First-principles data

At the r2SCAN+rVV10 level, CoCsFeO$_{4}$ (space group I$\bar{4}$, no. 82) shows a volumetric mass density of 3.84 g cm⁻³, a formation energy ΔE$_{cp}$ relative to the most competing phases of 65 meV/atom and a cohesion energy of 4.69 eV atom⁻¹. According to r2SCAN, Co$_{3}$La$_{2}$Si (space group R$\bar{3}$m, no. 166) has a volumetric mass density of 8.06 g cm⁻³, a formation energy ΔE$_{cp}$ relative to the most competing phases of 219 meV/atom, a cohesion energy of 4.57 eV atom⁻¹ and a density of states at the Fermi level of 0.56 per eV per atom. According to r2SCAN, C$_{3}$Gd$_{2}$Mo$_{2}$ (space group C2/m, no. 12) has a volumetric mass density of 8.51 g cm⁻³, a cohesion energy of 6.40 eV atom⁻¹ and a density of states at the Fermi level of 0.24 per eV per atom. According to r2SCAN, TlCu2InSe4 (space group I-42m) has a volumetric mass density of 6.29 g cm⁻³, a formation energy ΔE$_{cp}$ relative to the most competing phases of 15 meV/atom, a cohesion energy of 3.22 eV atom⁻¹ and a density of states at the Fermi level of 0.03 per eV per atom. According to r2SCAN, Cs$_{2}$N$_{2}$SZn$_{3}$ (space group P$\bar{6}$2m, no. 189) has a volumetric mass density of 4.22 g cm⁻³, a formation energy ΔE$_{cp}$ relative to the most competing phases of 261 meV/atom and a cohesion energy of 2.51 eV atom⁻¹. Experiment gives LaB3O6 (C2/c) a density of 4.2 g/cm³ (single crystal, X-ray density, X-ray diffraction). According to r2SCAN, LaB3O6 (space group C2/c) has a volumetric mass density of 4.20 g cm⁻³, a formation energy ΔE$_{cp}$ relative to the most competing phases of 2 meV/atom and a cohesion energy of 6.93 eV atom⁻¹. At the PBE level, RhSn$_{4}$ (space group Fd$\bar{3}$m, no. 227) shows a volumetric mass density of 7.59 g cm⁻³, a formation energy ΔE$_{cp}$ relative to the most competing phases of 71 meV/atom, a cohesion energy of 3.87 eV atom⁻¹ and a density of states at the Fermi level of 0.50 per eV per atom. At the r2SCAN+rVV10 level, BiCdClO$_{2}$ (space group P2$_{1}$/m, no. 11) shows a volumetric mass density of 6.97 g cm⁻³, a formation energy ΔE$_{cp}$ relative to the most competing phases of -7 meV/atom and a cohesion energy of 3.61 eV atom⁻¹. According to r2SCAN+rVV10, SrPd2Sb2 (space group P4/nmm) has a volumetric mass density of 7.82 g cm⁻³, a formation energy ΔE$_{cp}$ relative to the most competing phases of -26 meV/atom, a cohesion energy of 4.11 eV atom⁻¹ and a density of states at the Fermi level of 0.41 per eV per atom. According to PBE, Ni$_{3}$O$_{4}$Zn (space group C2/m, no. 12) has a volumetric mass density of 6.70 g cm⁻³, a formation energy ΔE$_{cp}$ relative to the most competing phases of 213 meV/atom and a cohesion energy of 4.25 eV atom⁻¹. According to r2SCAN, Mn4Pd5Sn4 (space group P-4m2) has a volumetric mass density of 8.47 g cm⁻³, a formation energy ΔE$_{cp}$ relative to the most competing phases of 35 meV/atom, a cohesion energy of 3.96 eV atom⁻¹ and a density of states at the Fermi level of 0.46 per eV per atom. According to PBE, AsCuNa$_{2}$ (space group Cmcm, no. 63) has a volumetric mass density of 3.58 g cm⁻³, a formation energy ΔE$_{cp}$ relative to the most competing phases of -32 meV/atom and a cohesion energy of 2.54 eV atom⁻¹.